When an H atom (of a hydroxyl; nearest O at 0.992 and 1.84 Å; its O has Zn at 1.99 Å (which has 4 O), Ga at 2.01 Å (4 O), Zn at 2.25 Å (4 O)) at interstitial H (charge +1; as a hydroxyl; nearest metals Zn at 2.4 Å, Ga at 2.4 Å, Zn at 2.6 Å, In at 2.7 Å and Ga at 3.3 Å) in a-InGaZnO (In:Ga:Zn = 1:1:4) is calculated with LAK on r²SCAN geometries (remark: such values missed their lab check, which had only other elements; a learned potential made the glass; includes a lasting rearrangement of the glass), the quadrupole coupling C_Q of ²H is 0.214 MHz and the field-gradient asymmetry η is 0.09. We ran DFT (r2SCAN) on an H atom (neighbours Ga at 1.65 Å (which has 4 O), In at 2.01 Å (5 O); nearest O at 2.65 and 2.75 Å) at an O vacancy holding one H (charge +1; as H on metal; the missing O was bonded to 1 In and 2 Ga; nearest metals Ga at 2.0 Å, In at 2.1 Å, Ga at 3.0 Å, Ga at 3.1 Å and Ga at 3.6 Å) in amorphous In-Ga-O with In:Ga = 1:5 (remark: such values missed their lab check, which had only other elements; a learned potential made the glass) and found that its quadrupole coupling C_Q of ²H is 0.057 MHz and its field-gradient asymmetry η is 0.46. When an H atom (of a hydroxyl; nearest O at 0.979 and 1.95 Å; its O has Ga at 1.82 Å (which has 4 O), In at 2.20 Å (4 O)) at interstitial H (charge -1; as a hydroxyl; nearest metals Ga at 2.4 Å, In at 2.8 Å, In at 3.0 Å, In at 3.2 Å and Ga at 3.2 Å) in a-InGaZnO (In:Ga:Zn = 3:2:1) is calculated with DFT (r2SCAN) (remark: such values missed their lab check, which had only other elements; a learned potential made the glass; it may ionize in a larger cell; metals trap two of the electrons, and in HSE06 such forms are almost never as stable as charge +1; includes a lasting rearrangement of the glass), the quadrupole coupling C_Q of ²H is 0.253 MHz and the field-gradient asymmetry η is 0.06. When an H atom (neighbours In at 1.87 Å (which has 6 O), In at 2.14 Å (5 O); nearest O at 2.44 and 2.59 Å; H at 2.20 Å) at an O vacancy holding two H (charge 0; as two H on metals; the missing O was bonded to 3 In and 1 Ga; nearest metals In at 2.1 Å, Ga at 2.2 Å, In at 2.3 Å, In at 2.4 Å and In at 3.3 Å) in amorphous In-Ga-O with In:Ga = 3:1 is calculated with HSE06 on r²SCAN geometries (remark: such values missed their lab check, which had only other elements; a learned potential made the glass), the quadrupole coupling C_Q of ²H is 0.033 MHz and the field-gradient asymmetry η is 0.64. We ran HSE06 on r²SCAN geometries on an H atom (neighbours Ga at 1.77 Å (which has 4 O), In at 2.14 Å (5 O), In at 2.30 Å (6 O); nearest O at 2.39 and 2.44 Å) at interstitial H (charge -1; as H on metal; nearest metals Ga at 1.8 Å, In at 2.1 Å, In at 2.3 Å, In at 3.0 Å and Ga at 3.3 Å) in amorphous In-Ga-O with In:Ga = 1:1 (remark: such values missed their lab check, which had only other elements; a learned potential made the glass; usually not the lowest form at this charge) and found that its quadrupole coupling C_Q of ²H is 0.034 MHz and its field-gradient asymmetry η is 0.78. We ran DFT (r2SCAN) on an H atom (neighbours Zn at 1.66 Å (which has 3 O), Zn at 1.69 Å (4 O); nearest O at 2.54 and 2.79 Å) at interstitial H (charge -1; as H on metal; nearest metals Zn at 1.7 Å, Zn at 1.7 Å, Zn at 2.6 Å, Zn at 2.7 Å and Zn at 3.0 Å) in amorphous In-Ga-Zn oxide (In:Ga:Zn = 2:1:3) (remark: such values missed their lab check, which had only other elements; a learned potential made the glass; usually not the lowest form at this charge; includes a lasting rearrangement of the glass) and found that its quadrupole coupling C_Q of ²H is 0.057 MHz and its field-gradient asymmetry η is 0.59. We ran LAK on r²SCAN geometries on an H atom (of a hydroxyl; nearest O at 0.975 and 2.20 Å; its O has Ga at 2.03 Å (which has 5 O), Ga at 2.04 Å (5 O), Zn at 2.11 Å (4 O)) at an O vacancy holding two H (charge +2; as one H on metal and a hydroxyl; the missing O was bonded to 2 Ga and 1 Zn; nearest metals Zn at 1.7 Å, Ga at 1.8 Å, Ga at 3.1 Å, Ga at 3.3 Å and Ga at 3.3 Å) in amorphous Ga-Zn oxide (Ga:Zn = 2:1) (remark: such values missed their lab check, which had only other elements; a learned potential made the glass; includes a lasting rearrangement of the glass) and found that its quadrupole coupling C_Q of ²H is 0.269 MHz and its field-gradient asymmetry η is 0.03. When an H atom (of a hydroxyl; nearest O at 0.998 and 1.56 Å; its O has In at 2.14 Å (which has 5 O), In at 2.30 Å (5 O), Ga at 2.34 Å (6 O)) at interstitial H (charge -1; as a hydroxyl; nearest metals In at 2.5 Å, In at 2.5 Å, In at 2.5 Å, Ga at 2.9 Å and Ga at 3.1 Å) in amorphous In-Ga-O with In:Ga = 1:2 is calculated with HSE06 on r²SCAN geometries (remark: such values missed their lab check, which had only other elements; a learned potential made the glass; metals trap two of the electrons, and in HSE06 such forms are almost never as stable as charge +1; includes a lasting rearrangement of the glass), the quadrupole coupling C_Q of ²H is 0.187 MHz and the field-gradient asymmetry η is 0.11. We ran LAK on r²SCAN geometries on an H atom (neighbours Zn at 1.55 Å (which has 3 O), Zn at 1.74 Å (3 O); nearest O at 2.37 and 2.41 Å) at an O vacancy with one H 3.5 Å away (charge -1; as H on metal; the missing O was bonded to 1 In and 3 Zn; the metals nearest to the vacant site are Zn at 1.5 Å, Zn at 2.0 Å, Zn at 2.1 Å, In at 2.1 Å and In at 3.5 Å) in amorphous In-Zn-O with In:Zn = 1:3 (remark: such values missed their lab check, which had only other elements; a learned potential made the glass; it may ionize in a larger cell; metals trap two of the electrons, and in HSE06 such forms are almost never as stable as charge +1) and found that its quadrupole coupling C_Q of ²H is 0.068 MHz and its field-gradient asymmetry η is 0.47. When an H atom (neighbours In at 1.82 Å (which has 4 O), In at 1.82 Å (2 O); nearest O at 2.45 and 2.66 Å) at an O vacancy holding one H (charge -1; as H on metal; the missing O was bonded to 3 In; nearest metals In at 1.4 Å, In at 2.2 Å, In at 2.6 Å, In at 3.6 Å and Ga at 3.8 Å) in a-InGaZnO (In:Ga:Zn = 4:1:1) is calculated with HSE06 on r²SCAN geometries (remark: such values missed their lab check, which had only other elements; a learned potential made the glass; metals trap two of the electrons, and in HSE06 such forms are almost never as stable as charge +1; includes a lasting rearrangement of the glass), the quadrupole coupling C_Q of ²H is 0.083 MHz and the field-gradient asymmetry η is 0.17. When an H atom (of a hydroxyl; nearest O at 0.966 and 2.50 Å; its O has Ga at 1.87 Å (which has 4 O), Zn at 2.00 Å (4 O)) at interstitial H (charge +1; as a hydroxyl; nearest metals Ga at 2.4 Å, Zn at 2.6 Å, Ga at 3.2 Å, Zn at 3.4 Å and Zn at 3.6 Å) in amorphous Ga-Zn oxide (Ga:Zn = 1:1) is calculated with LAK on r²SCAN geometries (remark: such values missed their lab check, which had only other elements; a learned potential made the glass; includes a lasting rearrangement of the glass), the quadrupole coupling C_Q of ²H is 0.302 MHz and the field-gradient asymmetry η is 0.06. We ran DFT (r2SCAN) on an H atom (neighbours Zn at 1.64 Å (which has 3 O), Zn at 1.71 Å (2 O); nearest O at 2.62 and 2.63 Å) at an O vacancy with one H 2.1 Å away (charge -1; as H on metal; the missing O was bonded to 1 In, 1 Ga and 1 Zn; the metals nearest to the vacant site are Zn at 1.5 Å, Ga at 1.6 Å, In at 2.4 Å, Ga at 3.1 Å and Zn at 3.3 Å) in a-InGaZnO (In:Ga:Zn = 1:3:2) (remark: such values missed their lab check, which had only other elements; a learned potential made the glass; the structure isn't a minimum in HSE06; metals trap two of the electrons, and in HSE06 such forms are almost never as stable as charge +1) and found that its quadrupole coupling C_Q of ²H is 0.088 MHz and its field-gradient asymmetry η is 0.06.